Calculated properties

compound  symmetry  system  method  calculated electronic band gap [eV]
NbMoSe4  P-6m2, #187  (0001) biaxial strain, ε = -2.4%  WC  0.00
Ge3SiC  R3m, #160  -2% uniaxial deformation along [0001]  GFN1-xTB (tight binding)  0.00
SbGaN2  P3m1, #156  -  HSEsol  0.35
InGaS2  P-6m2  +4.5% biaxial strain in the (0001) plane  PBE0@PBE  1.61